HSE06 run on Co4Ni4CuRu5 (space group Pm) (remark: doubtful: it includes the strain energy of another functional's geometry) finished: ΔH_f = 0.11 eV per atom
r2SCAN run on Mo5Al3 (space group I4/mcm) finished: ΔH_f = -0.16 eV per atom
PBEsol run on MgPd6Ga8 (space group R-3) finished: ΔH_f = -0.58 eV per atom
r2SCAN run on Mg3ZnGe2Si2O12 (space group P1) finished: ΔH_f = -2.58 eV per atom
r²SCAN+rVV10 run on LiH4AsCO3 (space group P21/c) finished: ΔH_f = -1.01 eV per atom
LDA run on Ag2Zn2TeO6 (space group C2/m) (remark: doubtful: it includes the strain energy of another functional's geometry) finished: ΔH_f = -1.15 eV per atom
SevenNet-l3i5+D3(BJ) (machine-learned potential) run on Sn3S5Se (space group P31m), isolated sheet, 1-layer slab finished: ΔH_f = -0.43 eV per atom
r2SCAN run on HfZrTiNi4As2P2 (space group Pm) finished: ΔH_f = -0.94 eV per atom